Computed values

Ca2Rh5Si4 [Fmmm] | r2SCAN meta-GGA | Fermi-level density of states 0.44 per eV per atom
BiNb6Te8 [P-3] | r2SCAN meta-GGA | Fermi-level density of states 0.43 per eV per atom
MnPd2Sc3 [Pmmm] | r2SCAN meta-GGA | Fermi-level density of states 0.68 per eV per atom
BaPt2Zn2 [I4/mmm] | r2SCAN meta-GGA | Fermi-level density of states 0.34 per eV per atom
As2TiZr6 [P-62m] | r2SCAN meta-GGA | Fermi-level density of states 0.52 per eV per atom
Ca3Ni2O7 [Cmc21] | r²SCAN+U | Fermi-level density of states 0.14 per eV per atom
MgPt4Zn8 [I4/mmm] | r2SCAN meta-GGA | Fermi-level density of states 0.31 per eV per atom
cobalt monophosphide [Pnma] | r2SCAN meta-GGA | Fermi-level density of states 0.31 per eV per atom
MnPd3 [Fm-3m] | r2SCAN meta-GGA | Fermi-level density of states 0.29 per eV per atom
GaZnZr6 [P4/mmm] | r2SCAN meta-GGA | Fermi-level density of states 0.89 per eV per atom
Ti4Nb3Rh [Pmmm] | r2SCAN meta-GGA | Fermi-level density of states 1.32 per eV per atom
AgPd2Y2 [P4/mbm] | r2SCAN meta-GGA | Fermi-level density of states 0.53 per eV per atom